Calculated properties

Q: What does r2SCAN+rVV10 give for polar orthorhombic (Pca21) HfO2 with Sc on 6.25% of the cation sites and compensating vacancies on 1.56% of the O sites ((001) film at +1% biaxial strain, one quasi-random Hf30Sc2O63 cell, uniform polarization reversal with the polar and spacer layers swapping roles)?
A: The volume per cation site at the transition state is 33.90 Å³ and the computed bandgap (at the transition state) is 4.0 eV.

Task: estimate the r2SCAN on HSE06 geometries result for Al-site Ca (Ca$_{\mathrm{Al}}$) in alpha-Al$_{2}$O$_{3}$ in R$\bar{3}$c, No. 167 (charge +2, spin 3/2, about C3 symmetry, nucleus: O with 3 Al at 1.87 to 1.95 Å, 1 O at 2.14 Å and 1 Ca at 2.16 Å, 2.14 Å from the atom with the most spin, mean of 3 alike) (remark: the ground state is unsure; in a test radical the isotropic part was over 25% off the all-electron value).
Answer: ¹⁷O Fermi contact term -26.2 MHz and axial component of the ¹⁷O hyperfine tensor, (A∥ − A$_{iso}$)/2 -23.0 MHz

Q: What does r2SCAN ΔSCF on HSE06 geometries give for a Si atom (bonded to 1 O at 1.67 Å, 1 N at 1.71 Å and 2 Si at 2.34 Å; bonded to the added N; 1.2 Å into the Si from the interface) at a regular Si-Si bond with added NH (charge 0; 0.8 Å into the Si from the interface) in a stack of nitrided SiO2 on Si(001) (remark: atoms' shifts narrowly missed their lab check; one small model of the interface; the frozen core made Si's shifts 12% too large in test molecules)?
A: The Si 2p core-level shift relative to the same atom in the defect-free structure is 0.35 eV.

Q: What does HSE06 hybrid DFT give for Si-site vanadium adjacent to C-site S in 4H-SiC (in its lowest form at each charge) (remark: not checked against measurements)?
A: The minimum principal component of the elastic dipole tensor, charge state +1, Fermi level at the valence band maximum (positive for expansion) is 7.5 eV, the second-largest principal value of the elastic dipole tensor P$_{ij}$ at q = +1 with the Fermi level at the valence band edge (positive sign for expansion) is 24.6 eV and the largest principal value of the elastic dipole tensor in charge state +1 with the Fermi level at the VBM (positive for lattice expansion) is 24.6 eV.

Task: estimate the optB88-vdW//rev-vdW-DF2 result for the surface reaction (CH$_{3}$)$_{3}$CNH$_{2}$_ads → CH$_{3}$C(CH$_{2}$)(CH$_{3}$)NH$_{2}$_ads + H_ads on Rh(111) with 3.0 × 10¹⁴ cm⁻² of preadsorbed CH$_{2}$CHCH$_{2}$ (1.01 nm² cell) (remark: the same calculation in rev-vdW-DF2 missed its lab check on clean surfaces' barriers; any barrier to entering the layer is left out).
Answer: apparent activation barrier, referenced to the gas-phase reactant 0.22 eV

Q: What does r2SCAN meta-GGA give for an ordered alloy with Sc on 1 of 4 Ga sites in GaN in P63mc (wurtzite structure, neutral Ga3ScN4 cell of symmetry P3m1, Sc fills whole (0001) planes) (remark: a metastable form, as the cell has a lower one with no load)?
A: The mean a-axis lattice parameter in terms of the host cell is 3.261 Å and the average c-axis length normalized to the host unit cell is 5.282 Å.

Task: estimate the r2SCAN meta-GGA result for Al diffusion along the coincidence interface of Cu(111) with W(110) (matched at 10:8 surface cells, rotated by 5.3°, W strained by -0.3% and -2.3%) (remark: this method missed its lab check; an idealized interface).
Answer: E$_{seg}$ relative to the most stable bulk Cu site (negative = bound) -0.20 eV

Q: What does LC-ωPBE-D3(BJ)/SMD//B3LYP-D4 with no outer waters give for [Rh(H$_{2}$O)$_{6}$]³⁺(aq) + NO$_{3}$⁻(aq) ⇌ [Rh(NO$_{3}$)(H$_{2}$O)$_{5}$]²⁺(aq) + H$_{2}$O (ligand, in any protonation state: nitrate) (remark: the same calculation in ωB97M-V/SMD missed its lab check; the method's mean absolute error on like measurements is 10.4 log units)?
A: The decadic logarithm of the complexation constant at 25 °C is 5.8.

Q: What does r2SCAN meta-GGA give for C on O's site next to Ti on In's site in bixbyite In2O3 in Ia-3 (charge +1, C1 symmetry, atom: the defect's C, with 1 O, 1 Ti and 2 In as neighbours)?
A: The on-site force constant along the stiffest axis (all other atoms fixed) is 24.2 eV/Å², the self-force constant along the middle principal axis with the rest of the lattice frozen is 12.9 eV/Å² and the self-force constant along the softest principal axis with the rest of the lattice frozen is 8.91 eV/Å².

Q: What does harmonic transition-state theory on rev-vdW-DF2 give for the reaction MoO(acac)2(OH)* → MoO(acac)2* + OH* on Mo(111) (acac: acetylacetonate) (remark: this method missed its lab check on barriers; close to its periodic image, so may depend on the cell's size)?
A: The log10(k$_{f}$/s⁻¹) at 200 °C is 9.8, the log10(k$_{f}$/s⁻¹) at 300 °C is 10.5, the log10(k$_{f}$/s⁻¹) at 400 °C is 11.0 and the log10 of the reverse reaction rate per site in s⁻¹ at unit coverages and 300 °C is 11.1.

Q: What does r2SCAN meta-GGA give for Zr-site Si adjacent to Zr-site Sc (Si$_{\mathrm{Zr}}$–Sc$_{\mathrm{Zr}}$) in baddeleyite (ZrO$_{2}$) (charge -1) (remark: such values missed their lab check)?
A: The ΔE$_{B}$(O 1s) w.r.t. perfect bulk (initial-state approx., 1 atom, 1.2 Å from defect center) is 0.12 eV, the ΔE$_{B}$(O 1s) w.r.t. perfect bulk (initial-state approx., 1 atom, 1.4 Å from defect center) is 0.09 eV, the ΔE$_{B}$(O 1s) w.r.t. perfect bulk (initial-state approx., 1 atom, 2.4 Å from defect center) is -0.25 eV, the initial-state O 1s core-level binding-energy shift relative to the perfect crystal (single atom 2.5 Å from the defect center, lower value of the 2 inequivalent sites at that distance) is -0.41 eV, the initial-state ΔE$_{B}$(O 1s) w.r.t. perfect crystal (one atom at r = 2.5 Å from defect center, higher-valued of 2 site types at this r) is 0.32 eV and the initial-state O 1s core-level binding-energy shift relative to the perfect crystal (single atom 2.9 Å from the defect center, lower value of the 2 inequivalent sites at that distance) is -0.16 eV.

Task: estimate the r2SCAN meta-GGA result for an Ir interstitial (Ir$_{\mathrm{i}}$) in trigonal Ta$_{2}$N in P$\bar{3}$1m, No. 162.
Answer: q$_{Bader}$(Ir) -1.42 e, Ir site moment, m(Ir) 0 μB, trace of the relaxation volume tensor 18.9 Å³, closest Ir-Ta contact 2.42 Å and closest Ir-N contact 2.64 Å

Q: What does CCSD(T)//ωB97X-D3(BJ) give for the gas-phase electron-impact dissociative ionization e + TaF$_{5}$(NH$_{3}$) → TaF$_{5}$⁺ + NH$_{3}$ + 2e (remark: not checked against measurements)?
A: The thermochemical reaction threshold ΔE(0 K) is 14.76 eV.

Task: estimate the PBEsol ΔSCF on r2SCAN+rVV10 geometries result for an N atom (in FN; bonded to F, and to Si and Ge of the surface) of reacted NF3 (split into FN (on Ge and Si), F (on Si) and F (on Ge)) on chlorine-passivated Si$_{0.5}$Ge$_{0.5}$(100)-2×1 surface (one Cl on each dimer atom) (coverage 0.82 per nm²) (remark: not checked against measurements; one random arrangement of the alloy; other products may be lower; less sure, as electrons probably drifted into a level that the hole pulls down).
Answer: nitrogen 1s core-electron binding energy shift (ΔCEBE) from N bonded to 3 F in gaseous NF$_{3}$ -9.39 eV

Task: estimate the transition-state theory on RPBE//r2SCAN+rVV10 result for the reaction O-H* + O-HfCl3* → (O)2HfCl2* + HCl (later ligand exchange; following O-H* + HfCl4 → O-HfCl3* + HCl; the grafted Hf is bonded to two O and one OH of the surface) on amorphous Ta$_{2}$O$_{5}$ with a surface OH concentration of 4.7 per nm² (1.27 nm² cell) (remark: r2SCAN+rVV10 missed its lab check on barriers; may be largely strain; one patch of a glass that a learned potential made; the products lie above the transition state; this method's largest rise lies between other states).
Answer: log10 of the rate constant in s⁻¹ at 100 °C 6.6, log10 of the rate constant in s⁻¹ at 200 °C 8.0, log10 of the rate constant in s⁻¹ at 300 °C 8.9 and log10 of the rate constant in s⁻¹ at 400 °C 9.5

Q: What does rev-vdW-DF2 give for the band of the umbrella of CH3 bonded to Si (one mode per cell) at the reacting site after the step SiH3CH3(g) → SiH2CH3* + H* (at the two atoms of one dimer (bare Si and bare Si)) on clean 2×1-reconstructed Si$_{0.25}$Ge$_{0.75}$(001) surface (2.5 nm² cell) (remark: the product may have lower forms)?
A: The vibrational frequency in the harmonic approximation is 1231 cm^-1.

Q: What does PBEsol on HSE06 geometries give for a H interstitial adjacent to Ga-site Ti (H$_{\mathrm{i}}$–Ti$_{\mathrm{Ga}}$) in β-Ga$_{2}$O$_{3}$ in C2/m, No. 12 (charge +1, spin 1/2, on the Ga site with 6 O at a mean 2.00 Å, about C1 symmetry, nucleus: Ga with 4 O at 1.83 to 1.86 Å, 3.33 Å from the atom with the most spin) (remark: rough, as it's sensitive to the k-mesh; the isotropic part lacks core polarization)?
A: The isotropic hyperfine parameter a(⁶⁹Ga) is 11.0 MHz and the ⁶⁹Ga anisotropic hyperfine parameter b (A∥ = a + 2b) is 1.33 MHz.

Q: What does rev-vdW-DF2 give for the band of the C-C stretch of CH bonded to two C (mixed with the bend of CH bonded to two C; the highest in wavenumber of 3 such; 2 modes per cell) at the reacting site after the step N-H* + SiPh(OMe)3 → N-SiPh(OMe)2* + MeOH on β-Si$_{3}$N$_{4}$(0001) (NH$_{2}$: 6.0 nm⁻², NH: 6.0 nm⁻²) (1.5 nm² cell) (remark: the product may have lower forms)?
A: The average bond length for the stretching mode is 1.400 Å.

Task: estimate the ωB97M-V//ωB97X-D3(BJ) result for the gas-phase dissociative ionization e⁻ + VCp(OH) → V(OH) + Cp⁺ + 2 e⁻ (remark: not checked against measurements; unsure, as CCSD(T) disagrees).
Answer: thermochemical reaction threshold ΔE(0 K) 12.90 eV

Task: estimate the DD-PBE0 on HSE06 geometries result for O-site N adjacent to O-site N (N$_{\mathrm{O}}$–N$_{\mathrm{O}}$) in zircon-type ZrSiO$_{4}$ (charge -1, spin 1/2, about C1 symmetry, nucleus: Si with 3 O at 1.62 to 1.63 Å and 1 N at 1.71 Å, 1.71 Å from the atom with the most spin) (remark: this charge is never the stable one; the isotropic part lacks core polarization).
Answer: isotropic ²⁹Si hyperfine parameter A$_{iso}$ 31.5 MHz and anisotropic ²⁹Si hyperfine constant b (A∥ = a + 2b) 1.07 MHz

Task: estimate the rev-vdW-DF2 result for the reaction CF$_{3}$C(O)$_{2}$CHC(CF$_{3}$)O* + O* → CF$_{3}$C(O)$_{2}$CC(CF$_{3}$)O* + OH* on the Ir(100) surface (remark: this method missed its lab check).
Answer: transition-state energy relative to the separately adsorbed reactants 1.07 eV

Q: What does HSE06-D3(BJ)//r2SCAN+rVV10 give for the reaction Mn* + 2 Cl* + 2 HCOOH(g) → Mn vacancy + Mn(HCOO)2(g) + 2 HCl(g) at a top Mn atom (originally bonded to 5 Cl) on MnCl2(10-14) (1.58 nm² cell) (remark: r2SCAN+rVV10 missed its lab check on which materials etch)?
A: The energy of the overall reaction per atom removed is 3.46 eV.

Task: estimate the transition-state theory on rev-vdW-DF2//r2SCAN+rVV10 result for the reaction GaCl3(g) → GaCl2* + Cl* (dissociative adsorption; GaCl2 goes to the As atom and Cl to the Ga atom) at two bonded surface atoms (bare Ga and bare As) on GaAs (111)A (clean, 2x2 reconstruction) (1.66 nm² cell) (remark: r2SCAN+rVV10 missed its lab check on barriers).
Answer: log10(k/s⁻¹) from the adsorbed state at 400 °C 11.5, log10(k/s⁻¹) from the adsorbed state at 550 °C 11.7 and log10(k/s⁻¹) from the adsorbed state at 700 °C 11.8

Task: estimate the r2SCAN ΔSCF result for an O atom (neighbours Zn at 1.93 Å (which has 3 O), In at 2.19 Å (6 O), In at 2.20 Å (6 O), In at 2.32 Å (5 O); 2.56 Å from the defect) at an O vacancy (charge +2; the missing O was bonded to 2 In and 2 Zn; nearest metals Zn at 2.4 Å, In at 2.5 Å, Zn at 2.7 Å, In at 2.8 Å and Zn at 2.9 Å) in amorphous In-Zn-O with In:Zn = 1:1 (remark: not checked against measurements; a learned potential made the glass; without the cell's charged background, about 0.2 eV higher per unit of positive charge).
Answer: core-electron binding energy shift ΔCEBE of O 1s from the O mean in the defect-free film 0.42 eV